First-principles data

| Compound | Case | Method | Remark | Result |
|---|---|---|---|---|
| interstitial H near the interface of SiO2 on GaN(1-100) | 0.1 Å into the amorphous SiO2 from interface 1, bonded to 1 O at charge +1, bonded to 1 Si at charge -1 | HISS | one site in one model; its depth differs with its charge; the same calculation in HSE06 missed its lab check | (+1/-1) charge transition level above the VBM of GaN 3.26 eV |
| nitrogen-vacancy–hydrogen complex near the interface of Si$_{3}$N$_{4}$-capped polar GaN | 3.9 Å inside GaN from interface 1, Si$_{3}$N$_{4}$/GaN on the (0001) Ga face | HISS | one site in one model; one charge is only metastable; the same calculation in HSE06 missed its lab check | (0/-1) charge transition level above the VBM of GaN 4.25 eV |